DFT results

Within r2SCAN+U, CsEuFeO3 (Cmcm) is found to have a Curie temperature of 95 K, a mean-field critical temperature of 363 K and a Curie–Weiss temperature of -514 K.